Calculated properties

A surface O atom (bonded to H and Hf, and to In of the adsorbate; 0.1 Å above the adsorbate-free surface's top heavy atom) beside intact adsorbed InMe3 on hydroxylated m-HfO$_{2}$($\bar{1}$11) with terminal and bridging OH coverages of 2.3 and 2.3 nm⁻² (adsorption density 0.76 nm⁻²) was studied in r²SCAN+rVV10, where its oxygen–hydrogen bond length equals 0.96 Å, its oxygen–hafnium bond length equals 2.08 Å and its d(O–In_ads) equals 2.22 Å.
An O atom (in a molecule with no bond to the surface; bonded to H and S; donating an H bond to O) of intact adsorbed MeSO3H on a-SiO$_{2}$ with CH$_{3}$ bonded to surface Si at 4.1 groups/nm² (adsorption density 0.69 nm⁻²) was studied in r²SCAN+rVV10 (remark: one small patch, and a learned potential made the glass), where its oxygen–hydrogen bond length equals 0.98 Å, its oxygen–sulfur bond length equals 1.58 Å, its H···acceptor distance of the hydrogen bond donated to O equals 1.82 Å and its Δz above the uppermost heavy atom of the adsorbate-free surface equals -1.4 Å.